[DFT (PBEsol)] Hf3SnN (space group Cmcm): shear modulus = 59 GPa, elastic modulus (E) = 156 GPa
[r2SCAN+rVV10] In5SnSb3Te (space group C2221): shear modulus = 20 GPa, elastic modulus (E) = 52 GPa
[DFT (PBEsol)] Y4Bi3Te (space group I4/mmm): shear modulus = 35 GPa, elastic modulus (E) = 89 GPa
[r2SCAN+rVV10] monoclinic SnTl4Se4 (space group P2_1/c): shear modulus = 10 GPa, elastic modulus (E) = 27 GPa
[r2SCAN+U] orthorhombic FeMn2O5 (space group Cmcm): shear modulus = 68 GPa, elastic modulus (E) = 180 GPa
[r2SCAN+rVV10] Cd2ZnSe2S (space group Imm2): shear modulus = 19 GPa, elastic modulus (E) = 52 GPa
[r2SCAN meta-GGA] orthorhombic GaPtLa2 (space group Amm2): shear modulus = 14 GPa, elastic modulus (E) = 39 GPa
[r2SCAN meta-GGA] diopside (calcium magnesium metasilicate): shear modulus = 74 GPa, elastic modulus (E) = 182 GPa; vs expt.: shear modulus 67 GPa (clinopyroxene, 298 K), Young's modulus 160.3 GPa (diopside)
[r2SCAN meta-GGA] Hf3Ni3Sb4 (space group I-43d): shear modulus = 71 GPa, elastic modulus (E) = 181 GPa
[r2SCAN meta-GGA] monoclinic Ti8CN2 (space group C2/m): shear modulus = 96 GPa, elastic modulus (E) = 242 GPa
[r2SCAN meta-GGA] orthorhombic calcium indate (space group Pnma): shear modulus = 71 GPa, elastic modulus (E) = 183 GPa
[r2SCAN meta-GGA] cubic GaCoFe2 (space group F-43m): shear modulus = 58 GPa, elastic modulus (E) = 157 GPa